{"compound": "MoV3W3", "space_group": "P-1", "method": "r2SCAN", "N(EF) [per eV per atom]": 0.61}
{"compound": "CLa2O5", "space_group": "C2/c", "method": "r2SCAN", "electron DOS mass mde [mₑ]": 2.4, "effective density of states in the conduction band at 300 K [cm⁻³]": 9.5e+19, "CB1–CB2 separation [eV]": 0.00, "mh* [mₑ]": 2.2, "m*_DOS,h [mₑ]": 3.6, "effective density of states at the valence band edge at 300 K [cm⁻³]": 1.7e+20}
{"compound": "NaCa2Al4(CO3)4(OH)8Cl", "space_group": "P4/nmm", "method": "r2SCAN+rVV10", "mean Bader atomic volume of chlorine [Å^3]": 32.8}
{"compound": "NpRb2S6U2", "space_group": "C2/m", "method": "r2SCAN+rVV10", "plasma frequency ωp [eV]": 0.34, "Fermi-surface rms average of vF [×10⁵ m/s]": 1.12, "interconnect figure of merit ρλ [×10⁻¹⁶ Ω m²]": 588, "ωp,min [eV]": 0.05, "largest principal plasma frequency [eV]": 0.51, "resistivity–mean free path product along the best axis [×10⁻¹⁶ Ω m²]": 292}
{"compound": "Ti4NbBi4", "space_group": "I4/m", "method": "r2SCAN", "normalized volume derivative of the magnetic moment, (V/M)(dM/dV)": 3.49, "B [GPa]": 60.5}
{"compound": "MnNi3", "space_group": "R-3m", "method": "r2SCAN", "magnetic moment [μB/atom]": 1.38, "expt.": "MnNi3 (Pm-3m): saturation moment per atom 1.015 μB (ordered, annealed 3 weeks at 470 C, extrapolated to infinite field and 0 K, specific magnetization)"}
{"compound": "MnNbPdSe4", "space_group": "Cm", "method": "r2SCAN", "EFG Vzz (Mn) [×10²¹ V/m²]": -2.51, "asymmetry parameter η of the Mn EFG tensor": 0.67, "magnitude of e²qQ/h at the Mn site [MHz]": 20.0, "maximum manganese nuclear quadrupole resonance (NQR) frequency [MHz]": 5.60, "EFG Vzz (Nb) [×10²¹ V/m²]": 7.52, "asymmetry parameter η of the Nb EFG tensor": 0.73}
{"compound": "AtCl2CsCu2", "space_group": "P21/m", "method": "r2SCAN shifted to the HSE06 gap+SOC", "RI (long-wavelength limit)": 2.02, "electronic part of the relative permittivity (εel)": 4.07, "refractive index at a wavelength of 589 nm": 2.10, "zero-frequency electronic birefringence Δn(0)": 0.115, "Δn(589 nm)": 0.161, "νd": 14}
{"compound": "PaNH2", "space_group": "Pmmn", "method": "HSE06", "calculated minimum direct energy gap [eV]": 0.90, "calculated Eg (with SOC) [eV]": 0.84, "calculated lowest direct bandgap including spin-orbit interaction [eV]": 0.96}
{"compound": "HfSb2Sc", "space_group": "R-3m", "method": "r2SCAN", "EFG Vzz (Sc) [×10²¹ V/m²]": 0.46, "asymmetry parameter η of the Sc EFG tensor": 0.00, "magnitude of e²qQ/h at the Sc site [MHz]": 2.46, "maximum scandium nuclear quadrupole resonance (NQR) frequency [MHz]": 0.527, "EFG Vzz (Hf) [×10²¹ V/m²]": -3.45, "asymmetry parameter η of the Hf EFG tensor": 0.00}
{"compound": "CCuK5O5", "space_group": "Aem2", "method": "r2SCAN+SOC", "energy separation of the spin-split valence bands [meV]": 6, "conduction-electron spin splitting [meV]": 0.00}
{"compound": "SrPtGa2", "space_group": "Cmcm", "method": "r2SCAN", "remark": "metallic, and in good metals electrons carry most of the heat", "Pugh's ratio B/G": 2.63, "longitudinal sound velocity vL [km/s]": 3.79, "vt [km/s]": 1.90, "mean acoustic wave velocity [km/s]": 2.14, "Debye temperature [K]": 228, "minimum lattice thermal conductivity [W/m·K]": 0.54}